Computed values

Within PBEsol, ZrZnIn2 [P4/mmm] is found to have an atomic volume of 19.5 Å^3/atom.
La2AsTe [R-3m] (ε_biax = -1% in the (11-20) plane) was studied in PBEsol, where its atomic volume equals 30.2 Å^3/atom.
Within MACE-MPA-0+D3(BJ) (machine-learned potential), NiBa3O4 [R-3c] (uniaxial strain ∥ [11-20]: -2.4%) is found to have an E(ε) − E(0) of 3.674 meV per atom and a uniaxial stress (tension positive) of -2.706 GPa.
Within optPBE-vdW, Al4CuIr3 [P4/mmm] is found to have a ΔE_f of -0.77 eV atom⁻¹.
Ga2ZnCuLa [I-4m2] was studied in optB88-vdW (remark: doubtful: it includes the strain energy of another functional's geometry), where its ΔE_f equals -0.50 eV atom⁻¹.
Within SCAN+rVV10, AgCuCo2O4 [P-6m2] (remark: doubtful: it includes the strain energy of another functional's geometry) is found to have a ΔE_f of -1.23 eV atom⁻¹.
PbBa2Ge [C2] was studied in r2SCAN+SOC, where its computed E_gap equals 0.00 eV.
SnIn3 [I4/mmm] was studied in BEEF-vdW, where its average v_F equals 10.90 10⁵ m/s.
Cd5S4Se [Cm] (+3% uniaxial strain along [010]) was studied in HSE06, where its longest S–X distance (X = first-shell neighbor) equals 2.571 Å and its mean transverse strain ε_trans equals -1.072 %.
VHfS2Se2 [P2/m] was studied in rVV10, where its atomic volume equals 21.8 Å^3/atom.
ordered Mg0.5Cd0.5S0.25Se0.75 [P3m1] (ε_biax = +2% in the (11-20) plane) was studied in WC, where its E(ε) − E(0) equals 4.382 meV per atom and its mean biaxial stress (tension positive) equals 1.451 GPa.
Within PET-OMAD-S+D3(BJ) (machine-learned potential), In2SSe2 [Cc] is found to have a lowest zone-centre optic mode frequency (negative when imaginary) of 37.29 cm⁻¹.